compound & symmetry & method & remark & magnetic moment [μ_B/atom] \\
\hline
hexagonal Mg3BN3 & - & HSE06 hybrid DFT & - & 0.00 \\
DyTiSbO6 & Pna21, no. 33 & r2SCAN meta-GGA & 4f moments left out & 0.00 \\
stannite-type Cu2ZnGeSe4 & - & HSE06 hybrid DFT & - & 0.00 \\
Tl2Cd2TeO6 & C2/m, no. 12 & HSE06 hybrid DFT & - & 0.00 \\